DFT results

the Wannier-Mott model (on r²SCAN's masses and permittivity) gives thiogallate-type Hg2SnSe4 an exciton Bohr radius (Wannier-Mott model) of 73.7 Å and an excitonic binding energy EB from the Mott–Wannier model of 0.011 eV.